With r2SCAN meta-GGA, we obtain for B2 BeCo a shear modulus of 119 GPa and a Young's modulus of 299 GPa.
Calculations on scheelite-type ScVO4 [I41/a] with r2SCAN+U yield a shear modulus of 52 GPa and a Young's modulus of 141 GPa.